First-principles data

compound & space group & case & theory & result \\
\hline
Zr3N2O3 & Cmcm & -1% uniaxial strain along [001] & PBEsol & longest Zr–neighbour distance in the first coordination sphere 2.290 Å; average Poisson strain 0.242 % \\
HfZrTi2O8 & C222 & +2% biaxial strain in the (100) plane & r2SCAN & longest Zr–neighbour distance in the first coordination sphere 2.185 Å; out-of-plane strain ε_⊥ for the (100) orientation -2.343 % \\